DFT results

Within rev-vdW-DF2 on r2SCAN+rVV10 geometries, a single Pt adatom on free-standing monolayer h-BN with an H-terminated six-atom ring vacancy (6 rim atoms, one H each) (remark: the same calculation in r2SCAN+rVV10 missed its lab check; the highest hop lies on one face, not in the crossing) is found to have a saddle-point energy for passing through, measured from the free-atom limit of -1.42 eV and an ETS for penetration vs. adatom on the pristine sheet of 0.36 eV.

one Y atom on free-standing monolayer 1H-WS2 with two neighbouring empty S columns was studied in HSE06+rVV10 on r2SCAN+rVV10 geometries (remark: the same calculation in r2SCAN+rVV10 missed its lab check), where its saddle-point energy for passing through, measured from the free-atom limit equals -2.32 eV and its ETS for penetration vs. adatom on the pristine sheet equals -0.48 eV.

one Mo atom on free-standing monolayer 1H-MoS2 with a vacancy of one Mo and three of its S neighbours (cut from the upper face) was studied in RPBE on r2SCAN+rVV10 geometries (remark: the same calculation in r2SCAN+rVV10 missed its lab check; a lower path may be missing), where its saddle-point energy for passing through, measured from the free-atom limit equals -4.97 eV and its ETS for penetration vs. adatom on the pristine sheet equals -4.15 eV.

Within RPBE on r2SCAN+rVV10 geometries, free-standing monolayer h-BN with a four-atom hole (one N and its three neighbours) whose 6 rim atoms each carry one H, plus one adsorbed Ni atom (remark: the same calculation in r2SCAN+rVV10 missed its lab check) is found to have a saddle-point energy for passing through, measured from the free-atom limit of 0.25 eV and an ETS for penetration vs. adatom on the pristine sheet of 0.68 eV.

Within HSE06+rVV10 on r2SCAN+rVV10 geometries, Ti/1T-HfS2 monolayer with one upper-face S monovacancy (one Ti atom, no substrate) (remark: the same calculation in r2SCAN+rVV10 missed its lab check; may not be converged) is found to have a saddle-point energy for passing through, measured from the free-atom limit of -1.58 eV and an ETS for penetration vs. adatom on the pristine sheet of 2.21 eV.

Within rev-vdW-DF2 on r2SCAN+rVV10 geometries, one Cr atom on a free-standing pristine HfSe2 monolayer with the octahedral 1T structure (remark: the same calculation in r2SCAN+rVV10 missed its lab check; may not be converged) is found to have a saddle-point energy for passing through, measured from the free-atom limit of -0.07 eV.

one Pb atom on a free-standing pristine SnS2 monolayer with the octahedral 1T structure was studied in RPBE on r2SCAN+rVV10 geometries (remark: the same calculation in r2SCAN+rVV10 missed its lab check; may not be converged; the highest hop lies on one face, not in the crossing), where its saddle-point energy for passing through, measured from the free-atom limit equals -0.27 eV.

Within r2SCAN+rVV10, an isolated Pd adatom on free-standing graphene containing a Stone-Wales defect (remark: this method missed its lab check; the highest hop lies on one face, not in the crossing) is found to have a saddle-point energy for passing through, measured from the free-atom limit of 2.58 eV, an energy change on moving one Pd atom from the bulk to the transition state for crossing the sheet of 7.02 eV and an ETS for penetration vs. adatom on the pristine sheet of 4.10 eV.

Within RPBE on r2SCAN+rVV10 geometries, one Cr atom on a free-standing pristine HfS2 monolayer with the octahedral 1T structure (remark: the same calculation in r2SCAN+rVV10 missed its lab check; may not be converged) is found to have a saddle-point energy for passing through, measured from the free-atom limit of 0.78 eV.

Within RPBE on rev-vdW-DF2 geometries, Nb adatom on a free-standing 1H-TaS2 monolayer with a V_S2 column vacancy (top and bottom S of the same column missing) (remark: the same calculation in r2SCAN+rVV10 missed its lab check) is found to have a saddle-point energy for passing through, measured from the free-atom limit of -2.99 eV and an ETS for penetration vs. adatom on the pristine sheet of 2.82 eV.

Sn (single atom) / free-standing pristine 1L 1H-MoTe2 was studied in RPBE on r2SCAN+rVV10 geometries (remark: the same calculation in r2SCAN+rVV10 missed its lab check; the top is a crossing of two electronic states), where its saddle-point energy for passing through, measured from the free-atom limit equals 1.83 eV.

Within r2SCAN+rVV10, a single Ru adatom on free-standing monolayer h-BN with an H-terminated six-atom ring vacancy (6 rim atoms, one H each) (remark: this method missed its lab check; the atom pulls one of the sheet's from its place) is found to have a saddle-point energy for passing through, measured from the free-atom limit of -1.36 eV, an energy change on moving one Ru atom from the bulk to the transition state for crossing the sheet of 5.31 eV and an ETS for penetration vs. adatom on the pristine sheet of -0.47 eV.

Within r2SCAN+rVV10, Mn/1T-ZrS2 monolayer with one upper-face S monovacancy (one Mn atom, no substrate) (remark: this method missed its lab check) is found to have a saddle-point energy for passing through, measured from the free-atom limit of -0.80 eV, an energy change on moving one Mn atom from the bulk to the transition state for crossing the sheet of 2.65 eV and an ETS for penetration vs. adatom on the pristine sheet of 2.00 eV.

Within RPBE on r2SCAN+rVV10 geometries, lone Sc atom on a substrate-free pristine GaS single layer (remark: the same calculation in r2SCAN+rVV10 missed its lab check; the highest hop lies on one face, not in the crossing) is found to have a saddle-point energy for passing through, measured from the free-atom limit of -0.55 eV.

one F atom on unsupported defective graphene (single C vacancy) was studied in HSE06-D3(BJ) on r2SCAN+rVV10 geometries (remark: r2SCAN+rVV10 missed the one such barrier measured; partly strain, at r2SCAN+rVV10's lattice constant), where its E(TS) − E(sheet) − E(free atom) for passage through the sheet equals -1.59 eV and its energy relative to ½ F2 (at the transition state for passing through) equals -0.83 eV.

one Ir atom on free-standing monolayer 1T-PtSe2 with two Se vacancies, one in each face and as close as they can be was studied in r2SCAN+rVV10 (remark: this method missed its lab check), where its saddle-point energy for passing through, measured from the free-atom limit equals -4.68 eV, its energy change on moving one Ir atom from the bulk to the transition state for crossing the sheet equals 2.91 eV and its ETS for penetration vs. adatom on the pristine sheet equals -0.85 eV.

lone Ti atom on a substrate-free pristine GaSe single layer was studied in r2SCAN+rVV10 (remark: this method missed its lab check; the highest hop lies on one face, not in the crossing), where its saddle-point energy for passing through, measured from the free-atom limit equals -1.13 eV and its energy change on moving one Ti atom from the bulk to the transition state for crossing the sheet equals 3.75 eV.

one Ti atom on free-standing monolayer 1T-TiS2 with one S vacancy in the upper face was studied in rev-vdW-DF2 on r2SCAN+rVV10 geometries (remark: the same calculation in r2SCAN+rVV10 missed its lab check), where its saddle-point energy for passing through, measured from the free-atom limit equals -4.05 eV and its ETS for penetration vs. adatom on the pristine sheet equals 1.89 eV.

Within r2SCAN+rVV10, one Br atom on free-standing monolayer h-BN with a four-atom hole (one N and its three neighbours) whose 6 rim atoms are replaced by O (remark: not checked against measurements; roughly relaxed, and needn't be a minimum or a saddle) is found to have an energy relative to the free atom (held at the neck of the widest channel) of 1.58 eV.

Within HSE06+rVV10 on r2SCAN+rVV10 geometries, one Ti atom on free-standing monolayer 1H-MoS2 with one S vacancy in the upper face (remark: the same calculation in r2SCAN+rVV10 missed its lab check; the top is a crossing of two electronic states) is found to have a saddle-point energy for passing through, measured from the free-atom limit of -0.46 eV and an ETS for penetration vs. adatom on the pristine sheet of 1.77 eV.

Within rev-vdW-DF2 on r2SCAN+rVV10 geometries, a single Mo adatom on freestanding monolayer graphene with a divacancy edged by 4 alternating N and O dopants (remark: the same calculation in r2SCAN+rVV10 missed its lab check) is found to have a saddle-point energy for passing through, measured from the free-atom limit of -2.78 eV and an ETS for penetration vs. adatom on the pristine sheet of -2.42 eV.

Ru (single atom) / free-standing pristine 1L 1H-MoSe2 was studied in HSE06+rVV10 on r2SCAN+rVV10 geometries (remark: the same calculation in r2SCAN+rVV10 missed its lab check), where its saddle-point energy for passing through, measured from the free-atom limit equals -1.09 eV.

Within rev-vdW-DF2 on r2SCAN+rVV10 geometries, Mn adatom on a free-standing 1H-MoSe2 monolayer with a V_Se2 column vacancy (top and bottom Se of the same column missing) (remark: the same calculation in r2SCAN+rVV10 missed its lab check; the top is a crossing of two electronic states) is found to have a saddle-point energy for passing through, measured from the free-atom limit of -1.16 eV and an ETS for penetration vs. adatom on the pristine sheet of -0.54 eV.

Within rev-vdW-DF2 on r2SCAN+rVV10 geometries, Pb (single atom) / free-standing 1L h-BN with tetravacancy (1 B + 3 adjacent atoms missing) (remark: the same calculation in r2SCAN+rVV10 missed its lab check; the path didn't fully converge) is found to have a saddle-point energy for passing through, measured from the free-atom limit of 2.05 eV and an ETS for penetration vs. adatom on the pristine sheet of 2.53 eV.

Within HSE06+rVV10 on r2SCAN+rVV10 geometries, Mo (single atom) / free-standing pristine 1L 1H-MoSe2 (remark: the same calculation in r2SCAN+rVV10 missed its lab check) is found to have a saddle-point energy for passing through, measured from the free-atom limit of -0.14 eV.

Within r2SCAN+rVV10, a single W adatom on free-standing monolayer h-BN with an H-terminated six-atom ring vacancy (6 rim atoms, one H each) (remark: this method missed its lab check; the top is a crossing of two electronic states) is found to have a saddle-point energy for passing through, measured from the free-atom limit of -0.19 eV, an energy change on moving one W atom from the bulk to the transition state for crossing the sheet of 8.17 eV and an ETS for penetration vs. adatom on the pristine sheet of 0.15 eV.

Al adatom on free-standing single-layer 1H-MoS2 with a 21.8° tilt boundary of 5- and 7-fold rings containing S-S bonds was studied in RPBE on r2SCAN+rVV10 geometries (remark: the same calculation in r2SCAN+rVV10 missed its lab check; the highest hop lies on one face, not in the crossing), where its saddle-point energy for passing through, measured from the free-atom limit equals -1.77 eV and its ETS for penetration vs. adatom on the pristine sheet equals -0.78 eV.